Computed values

r²SCAN run on Mo3 Ta1 W1 (Cm) finished: minimum atomic pair distance r_min = 2.718 angstrom
r²SCAN run on Pd8 Pt2 Rh1 (C2/m) finished: minimum atomic pair distance r_min = 2.726 angstrom
PBEsol run on In1 Sb1 Te4 (C2/m) finished: minimum atomic pair distance r_min = 2.986 angstrom
HSE06 run on Mo1 O2 Rb2 S2 (C2/c) finished: minimum atomic pair distance r_min = 1.732 angstrom
PBEsol run on Cu3 P2 Y1 (C2/m) finished: minimum atomic pair distance r_min = 2.284 angstrom
r²SCAN run on In3Ga2Sn2 (C2/m) finished: minimum atomic pair distance r_min = 2.668 angstrom
HSE06 run on Mg1 O6 Si2 Sn1 (C2/c) finished: minimum atomic pair distance r_min = 1.603 angstrom
PBEsol run on DyAsO4 (I41/amd), (110) surface, 5.0 Å film (remark: doubtful) finished: minimum atomic pair distance r_min = 1.686 angstrom
r²SCAN run on As1 S5 Sc6 (C2/m) finished: minimum atomic pair distance r_min = 2.605 angstrom
r²SCAN run on elemental chromium(001) surface (Pm3̄n), slab thickness = 10.7 Å (remark: doubtful) finished: minimum atomic pair distance r_min = 2.191 angstrom
r²SCAN run on NbWMo2C2 (P21) finished: minimum atomic pair distance r_min = 2.078 angstrom
r²SCAN run on Ir2 Lu5 (C2/c) finished: minimum atomic pair distance r_min = 2.703 angstrom